Simulation summary

At the r2SCAN level, YBi2InO6 [P21/c] shows an effective mass of electrons of 0.86 m_e. According to r2SCAN, tetragonal ZnGa3 [No. 123] has a real part of the dielectric function at 633 nm of -44 and an absorptive part ε2 of the complex permittivity for 633 nm light of 18.